r2SCAN+rVV10 predicts that ThMgNa2Te4 (#10) has an average Bader charge of Na of 0.85 e, an average Bader charge of Mg of 1.65 e, an average Bader charge of Th of 2.07 e and an average Bader charge of Te of -1.36 e.

r2SCAN predicts that GaZn4Ba2Si3 (#115) has an average Bader charge of Ba of 1.21 e, an average Bader charge of Zn of 0.00 e, an average Bader charge of Ga of -0.20 e and an average Bader charge of Si of -0.74 e.

r2SCAN predicts that Bi2Au9Ca (#194) has an average Bader charge of Ca of 1.54 e, an average Bader charge of Au of -0.28 e and an average Bader charge of Bi of 0.49 e.

r2SCAN+rVV10 predicts that BiPSe4 (C2/c) has an average Bader charge of Bi of 1.13 e, an average Bader charge of P of 0.53 e and an average Bader charge of Se of -0.41 e.

r2SCAN gives Sc3Hf3NbN8 (R-3m) an average Bader charge of Sc of 1.84 e, an average Bader charge of Hf of 2.26 e, an average Bader charge of Nb of 2.32 e and an average Bader charge of N of -1.83 e.

r2SCAN+rVV10 gives La6GeP4 (#63) an average Bader charge of La of 1.52 e, an average Bader charge of Ge of -1.95 e and an average Bader charge of P of -1.79 e.

r2SCAN predicts that TlZnPdF6 (Imma) has an average Bader charge of Tl of 0.93 e, an average Bader charge of Zn of 1.55 e, an average Bader charge of Pd of 1.61 e and an average Bader charge of F of -0.68 e.

r2SCAN gives Sc6AlAs2 (P-62m) an average Bader charge of Sc of 1.22 e, an average Bader charge of Al of -2.85 e and an average Bader charge of As of -2.22 e.

r2SCAN gives InPtPd14 (#38) an average Bader charge of Pd of -0.04 e, an average Bader charge of Pt of -0.38 e and an average Bader charge of In of 0.94 e.

r2SCAN predicts that Zn5Au3 (#65) has an average Bader charge of Au of -0.74 e and an average Bader charge of Zn of 0.44 e.

r2SCAN predicts that Ni4Zr3 (#148) has an average Bader charge of Zr of 1.51 e and an average Bader charge of Ni of -1.13 e.

r2SCAN gives Nb3C2As (#194) an average Bader charge of Nb of 1.59 e, an average Bader charge of C of -1.85 e and an average Bader charge of As of -1.08 e.

r2SCAN gives Sn2FeLa6S14 (#143) an average Bader charge of La of 1.95 e, an average Bader charge of Fe of 1.09 e, an average Bader charge of Sn of 1.60 e and an average Bader charge of S of -1.14 e.

r2SCAN gives AlAg3Sr3 (#12) an average Bader charge of Sr of 1.29 e, an average Bader charge of Ag of -1.41 e and an average Bader charge of Al of 0.35 e.

r2SCAN+U gives InNiSr3O6 (#14) an average Bader charge of Sr of 1.59 e, an average Bader charge of Ni of 1.35 e, an average Bader charge of In of 1.82 e and an average Bader charge of O of -1.32 e.

r2SCAN gives Co2Fe (#63) an average Bader charge of Fe of 0.20 e and an average Bader charge of Co of -0.10 e.

r2SCAN gives Ag4Ba3Ge2 (#12) an average Bader charge of Ba of 1.29 e, an average Bader charge of Ag of -0.54 e and an average Bader charge of Ge of -0.87 e.

r2SCAN predicts that Y3Mg (Immm) has an average Bader charge of Mg of -1.29 e.

r2SCAN predicts that Tb3Zn11 (Immm) has an average Bader charge of Tb of 1.49 e and an average Bader charge of Zn of -0.41 e.

r2SCAN predicts that CuFe(NO)(CN)5 (I4mm) has an average Bader charge of Cu of 1.31 e, an average Bader charge of Fe of 1.22 e, an average Bader charge of C of 0.90 e, an average Bader charge of O of -0.33 e and an average Bader charge of N of -1.12 e.

r2SCAN predicts that Sn2ZnBa2 (#12) has an average Bader charge of Ba of 1.22 e, an average Bader charge of Zn of -0.27 e and an average Bader charge of Sn of -1.08 e.

r2SCAN predicts that Pd13Cu3S7 (#160) has an average Bader charge of Cu of 0.48 e, an average Bader charge of Pd of 0.14 e and an average Bader charge of S of -0.47 e.

r2SCAN predicts that Cu8MgY3 (#160) has an average Bader charge of Y of 1.51 e, an average Bader charge of Mg of 1.49 e and an average Bader charge of Cu of -0.75 e.

r2SCAN predicts that YSc3Hf (P-1) has an average Bader charge of Y of 0.73 e, an average Bader charge of Sc of 0.75 e and an average Bader charge of Hf of -2.85 e.

r2SCAN predicts that Zr2Sc3 (#166) has an average Bader charge of Sc of 0.69 e and an average Bader charge of Zr of -1.03 e.

r2SCAN predicts that La2CuSbS6 (P21/c) has an average Bader charge of La of 1.97 e, an average Bader charge of Cu of 0.68 e, an average Bader charge of Sb of 1.58 e and an average Bader charge of S of -1.03 e.

r2SCAN predicts that Ga2ZnPdSc4 (#166) has an average Bader charge of Sc of 1.48 e, an average Bader charge of Pd of -1.75 e, an average Bader charge of Zn of -1.13 e and an average Bader charge of Ga of -1.52 e.

r2SCAN gives BaAu3In3 (Pmmn) an average Bader charge of Ba of 1.33 e, an average Bader charge of Au of -0.91 e and an average Bader charge of In of 0.47 e.

r2SCAN predicts that LiLuC2N4 (#60) has an average Bader charge of Li of 0.92 e, an average Bader charge of Lu of 2.19 e, an average Bader charge of C of 1.79 e and an average Bader charge of N of -1.67 e.

r2SCAN+rVV10 gives Bi8Ni3Sr4 (#115) an average Bader charge of Sr of 1.37 e, an average Bader charge of Ni of -0.33 e and an average Bader charge of Bi of -0.56 e.

r2SCAN predicts that Co4Sr3Si4 (#217) has an average Bader charge of Sr of 1.30 e, an average Bader charge of Co of -0.46 e and an average Bader charge of Si of -0.51 e.

r2SCAN gives Ga4Ag2Ca3 (#12) an average Bader charge of Ca of 1.37 e, an average Bader charge of Ag of -0.85 e and an average Bader charge of Ga of -0.60 e.